First-principles data

[r2SCAN+rVV10] Cd2Sn2SbP3 [C2]: mass per unit volume = 5.16 g/cc, ΔE vs. competing phases = 25 meV/atom, cohesion energy = 2.99 eV/atom
[hybrid DFT (HSE06)] ZnBe3Te4 [I-42m]: computed energy band gap = 2.72 eV
[DFT (r2SCAN)] NaLuO2 [R-3m]: net magnetization = 0.00 μ_B/atom
[r2SCAN+rVV10] Al2GeTe [Pmc21]: shear modulus = 32 GPa, tensile modulus = 80 GPa
[r2SCAN+rVV10] La3CrN5 [I4/mcm]: cell volume per atom = 14.6 Å³/atom
[r2SCAN+rVV10] Ba3AlAs3 [Cmce], (001) surface: IP = 2.95 eV
[DFT (r2SCAN)] Sr3Bi2Se6 [R-3m]: cell volume per atom = 30.6 Å³/atom
[r2SCAN+U+rVV10] CsMo3Cl7 [P-31c]: cell volume per atom = 26.6 Å³/atom